formula; symmetry; system; theory; formation energy from the elements [eV per atom]
Pt2Ni; Immm; spins ferromagnetic; PBEsol; 0.0